Simulation summary

alpha-Al2O3, hydrogen–yttrium complex (H_i–Y_Al), defect charge 0, electron spin 1/2, point symmetry ~C1 by DD-PBE0 on HSE06 geometries (remark: this charge is never the stable one) → total net spin on aluminum atoms 0.01 electrons, total net spin on hydrogen atoms 0.67 electrons, total net spin on oxygen atoms 0.32 electrons, total net spin on yttrium atoms 0.00 electrons